r²SCAN predicts that NiPt<sub>6</sub>Zn<sub>5</sub> [Immm] has a shear modulus μ of 71.6 GPa, an elastic modulus of 192 GPa, a Poisson's ratio (μ) of 0.34, a volumetric mass density of 15.4 g cm⁻³, a hydrostatic bulk modulus of 198 GPa and a universal anisotropy index A^U of 0.92.

r²SCAN predicts that CaRh2Al10 [Cmcm] has a bare conduction-electron plasma energy E<sub>p</sub> of 2.88 eV, a lowest bare plasma energy over all polarisations of 2.63 eV, a lowest plasmon energy ħω_pl of 16.63 eV, a solar energy absorption of an opaque layer of 38 %, a daylight transmittance of a 10 nm film of 12 % and a width of the hyperbolic frequency range of 0.00 eV.

r²SCAN gives Cs<sub>2</sub>PaTe<sub>3</sub>O<sub>12</sub> [R-3m] an interband contribution to ε<sub>2</sub> at 0.5 eV of 0.00, an interband contribution to ε<sub>2</sub> at 0.75 eV of 0.00, an interband contribution to ε<sub>2</sub> at 1 eV of 0.00, an interband contribution to ε<sub>2</sub> at 1.25 eV of 0.01, an interband contribution to ε<sub>2</sub> at 1.5 eV of 0.03 and an interband contribution to ε<sub>2</sub> at 2 eV of 0.20.

r2SCAN+rVV10 gives Fr<sub>2</sub>RbSbBr<sub>6</sub> [Fm-3m] a calculated energy gap of 3.1 eV.

r²SCAN gives Pd<sub>3</sub>PtAu<sub>12</sub> [P4/mmm] a cell volume per atom of 17 Å^3/atom.

r²SCAN gives GaSnO2F [P4mm] a mean Bader atomic volume of gallium of 8.1 Å³, a mean Bader atomic volume of tin of 20.5 Å³, a mean Bader atomic volume of oxygen of 13.2 Å³ and a mean Bader atomic volume of fluorine of 13.8 Å³.

r²SCAN gives ScAlIrO<sub>6</sub> [P-31c] a site-averaged Ir spin moment (incl. induced contributions) of 2.66 μ_B.

r²SCAN predicts that TaMoCo4 [P-3m1] has an absolute value of the spin moment μ<sub>S</sub> at the Mo site (SOC included) of 0.33 μ_B and a total spin magnetic moment with spin-orbit coupling of 7.17 μB per formula unit.

HSE gives orthorhombic Y(CO<sub>3</sub>)(OH) a calculated energy gap of 7.3 eV.

r2SCAN+U shifted to the HSE06 gap gives Na<sub>3</sub>Li<sub>3</sub>CoCl<sub>8</sub> [R-3m] a n<sub>o</sub>(589 nm) of 1.68 and an index of refraction along c at a wavelength of 589 nm of 1.67.

r²SCAN predicts that CrMnGaC [P6<sub>3</sub>mc] has a zz component of the Cr electric-field-gradient tensor in its principal axis system of 2.04 ×10²¹ V/m², an EFG asymmetry (Cr) of 0.00, an absolute value of eQV_zz/h at the chromium nucleus of 7.39 MHz, a highest Cr NQR frequency of 3.69 MHz, a zz component of the Mn electric-field-gradient tensor in its principal axis system of 1.08 ×10²¹ V/m² and an EFG asymmetry (Mn) of 0.00.

r2SCAN+rVV10 predicts that C4H12N2S2Zn [C2/c] has a formation enthalpy of -0.2 eV per atom.

r²SCAN predicts that MgPd2Cu [Fm-3m] has an interband contribution to ε<sub>2</sub> at 3 eV of 9.8 and an interband contribution to ε<sub>2</sub> at 5 eV of 5.8.

r²SCAN predicts that Sr<sub>4</sub>IrZn [C2/c] has a DOS(E<sub>F</sub>) (with SOC) of 0.62 per eV per atom.

r²SCAN gives MgZr<sub>3</sub>Cu<sub>4</sub> [I4/mmm] a bare conduction-electron plasma energy E<sub>p</sub> of 3.28 eV, a lowest plasmon energy ħω_pl of 13.80 eV, a solar energy absorption of an opaque layer of 44 %, a daylight transmittance of a 10 nm film of 33 %, a width of the hyperbolic frequency range of 0.00 eV and a mean ε2 over 800–2500 nm (interband only, no Drude term) of 38.

r²SCAN predicts that Sr<sub>6</sub>Pd<sub>5</sub>O<sub>15</sub> [C2] has a mean Bader atomic volume of strontium of 16.7 Å³, a mean Bader atomic volume of palladium of 12.1 Å³ and a mean Bader atomic volume of oxygen of 13.3 Å³.

r²SCAN predicts that Ca<sub>2</sub>NiRhSi<sub>2</sub> [P-4m2] has an interband contribution to ε<sub>2</sub> at 0.5 eV of 41, an interband contribution to ε<sub>2</sub> at 0.75 eV of 30, an interband contribution to ε<sub>2</sub> at 1 eV of 19, an interband contribution to ε<sub>2</sub> at 1.25 eV of 17, an interband contribution to ε<sub>2</sub> at 1.5 eV of 16 and an interband contribution to ε<sub>2</sub> at 2 eV of 15.

r2SCAN+U+rVV10 gives CuNpO<sub>2</sub>(TeO<sub>3</sub>)<sub>2</sub> [P-1] a ⟨q<sub>Bader</sub>⟩(Cu) of 1.27 e, a ⟨q<sub>Bader</sub>⟩(Np) of 2.89 e, a ⟨q<sub>Bader</sub>⟩(Te) of 2.44 e and a ⟨q<sub>Bader</sub>⟩(O) of -1.13 e.

r²SCAN gives LaZn<sub>3</sub>Ge [Cmcm] a ⟨q<sub>Bader</sub>⟩(La) of 1.48 e, a ⟨q<sub>Bader</sub>⟩(Zn) of -0.20 e and a ⟨q<sub>Bader</sub>⟩(Ge) of -0.88 e.

r2SCAN+rVV10 shifted to the HSE06 gap gives Pt2SnSe6 [C2/m] a refractive index at 589 nm in a direction 32° from the a axis of 4.67, a refractive index at 589 nm at 55° to the c axis of 5.09 and an index of refraction along b at a wavelength of 589 nm of 5.51.

r2SCAN+rVV10 gives Ba<sub>3</sub>Ce<sub>2</sub>UAs<sub>6</sub> [C2/m] a magnetic moment of 0.0 μ_B/atom.

r²SCAN gives BaPdSn<sub>6</sub> [P4/mmm] an interband contribution to ε<sub>2</sub> at 3 eV of 16 and an interband contribution to ε<sub>2</sub> at 5 eV of 5.5.

r2SCAN+rVV10 shifted to the HSE06 gap predicts that K<sub>2</sub>Sc<sub>2</sub>PaS<sub>6</sub> [C2/m] has a refractive index in the long-wavelength limit of 2.25, an electronic dielectric constant of 5.04, a n(589 nm) of 2.09, a long-wavelength refractive-index anisotropy of 0.273, a refractive-index anisotropy at 589 nm of 0.016 and a lowest photon energy with direct absorption coefficient α<sub>dir</sub> ≥ 1 μm⁻¹ of 1.65 eV.

r²SCAN predicts that Ni<sub>7</sub>Sn<sub>3</sub> [C2/m] has a Ni-3d N(E<sub>F</sub>) per eV per Ni atom of 0.56, a Sn-5s N(E<sub>F</sub>) per eV per Sn atom of 0.045 and a Sn-5p N(E<sub>F</sub>) per eV per Sn atom of 0.26.

HSE predicts that Mg3V2O8 [R-3m] has a calculated energy gap of 5.0 eV. When Mg3V2O8 (Cmce) is measured, the optical gap is 3.85 eV (fundamental absorption boundary, optical absorption).

r2SCAN+rVV10 predicts that Tl3LaNp2Se6 [C2/m] has a ΔE<sub>hull</sub> of 0.0 meV per atom, an energy of cohesion of 4.57 eV per atom, a volumetric mass density of 7.69 g cm⁻³ and a ΔE<sub>f</sub> with SOC of -1.390 eV per atom.

r2SCAN+rVV10 predicts that RbCd<sub>4</sub>As<sub>2</sub>P [R-3m] has an electronic density of states at the Fermi level N(E<sub>F</sub>) of 0.025 per eV per atom.

r2SCAN+U gives CrTi<sub>6</sub>O<sub>12</sub> [P-1] a bulk/shear modulus ratio of 2.41, a longitudinal sound velocity v<sub>L</sub> of 8.38 km/s, a transverse elastic wave velocity v<sub>t</sub> of 4.33 km/s, an average speed of sound of 4.85 km/s, a Debye temperature θ<sub>D</sub> of 668 K and a lower limit of lattice thermal conductivity of 2.0 W/(m K).

r²SCAN gives YMgCo<sub>2</sub>Ge<sub>2</sub> [P-3m1] a Ge 4p PDOS per atom integrated over occupied states of 3.4 and a DOS-weighted average of E − E<sub>F</sub> over occupied Ge 4p states of -3.35 eV.

r2SCAN+rVV10 gives P<sub>4</sub>S<sub>6</sub> [P2<sub>1</sub>/c] a ⟨q<sub>Bader</sub>⟩(P) of 0.96 e and a ⟨q<sub>Bader</sub>⟩(S) of -0.64 e.

r²SCAN gives TmCo4B4 [P42/nmc] (remark: metallic, and in good metals electrons carry most of the heat) a bulk/shear modulus ratio of 2.04, a longitudinal sound velocity v<sub>L</sub> of 6.75 km/s, a transverse elastic wave velocity v<sub>t</sub> of 3.68 km/s, an average speed of sound of 4.10 km/s, a Debye temperature θ<sub>D</sub> of 578 K and a lower limit of lattice thermal conductivity of 1.8 W/(m K).

r2SCAN+rVV10 gives Ba<sub>2</sub>PdSn [R3m] a formation enthalpy of -0.6 eV per atom.